Computed values

VTaSi [No. 129] / GGA-PBEsol / lowest zone-center optical phonon frequency (negative if imaginary): 112.6 cm^-1
MgIn3 [Pm-3m] / GGA-PBEsol / λep: 0.526 / average distance an electron travels between collisions at 300 K: 12.84 nm
PdCuMg₂ [No. 123] / HSE / heat of formation: -0.49 eV/atom
PbAs2O6 [P-31m] / HSE / theoretical smallest direct gap: 3.971 eV
AlGeO₃ [No. 162] / r²SCAN / V/N: 11.6 A^3/atom
AlB₂N₃ [No. 44], external pressure of 20 GPa / DD-r2SCANH / theoretical smallest direct gap: 5.558 eV
ferroelectric orthorhombic hafnia, -3% uniaxial deformation along [010] / GGA-PBEsol / lowest zone-center optical phonon frequency (negative if imaginary): 127.9 cm^-1 / average κL at 300 K: 12.11 W m⁻¹ K⁻¹ / κl,avg (300 K, no isotope scattering): 12.15 W m⁻¹ K⁻¹ [experimental value: unstrained HfO2 (monoclinic, P21/c): thermal conductivity = 1.67 W/(m K) (311 K)]
BaSrZn₄In₂Ga₂ [No. 38] / PET-OMat-S (machine-learned potential) / compression modulus: 43 GPa
Pd3In [Pm-3m] / vdW-DF2 / lowest zone-center optical phonon frequency (negative if imaginary): 93.94 cm^-1
LiScAgAl [No. 216] / rev-vdW-DF2 / V/N: 16.9 A^3/atom
MoAlGe [P3212] / HSE / heat of formation: -0.30 eV/atom
CaAuInGa [No. 12], external pressure of 3 GPa / WC / DOS near EF (about ±0.2 eV): 0.306 states/eV per atom
Rh₃Al₂In [No. 123] / GGA-PBEsol / ρ(300 K): 6.1 uOhm cm
Sr3InO [Pm-3m], -2% biaxial strain in the (001) plane / HSE03 (remark: doubtful) / total energy per atom referenced to zero strain: 3.213 meV per atom
In₄NAs₃ [No. 160], (0001) biaxial strain, ε = -2.4% / TM / V/N: 23.9 A^3/atom
VNb [No. 227] / r²SCAN / lowest zone-center optical phonon frequency (negative if imaginary): 177.7 cm^-1
Ga4Al2SbAs5 [C2] / HSE / theoretical electronic band gap: 0.00 eV
Ni₂AuCd [No. 123], -1% uniaxial deformation along [100] / HSE / lowest zone-center optical phonon frequency (negative if imaginary): 81.49 cm^-1
Cd₂ZnSe₂Te [No. 156] / r2SCAN-L (remark: doubtful: it includes the strain energy of another functional's geometry) / heat of formation: -0.66 eV/atom
IrCuAl₂ [No. 67] / r2SCAN+SOC / heat of formation: -0.71 eV/atom
NiAuIn₂ [No. 160] / HSE / theoretical electronic band gap: 0.00 eV
NbRhCo₄ [No. 216] / OFR2 / DOS near EF (about ±0.2 eV): 1.370 states/eV per atom / DOS spin polarization near EF: -67.89 % / largest local magnetic moment (spin contribution): 1.565 Bohr magnetons
zinc-blende beryllium selenide [No. 216], external pressure of 20 GPa / r²SCAN / V/N: 14.4 A^3/atom
SrPtSi₃ [No. 107] / r²SCAN / V/N: 18.5 A^3/atom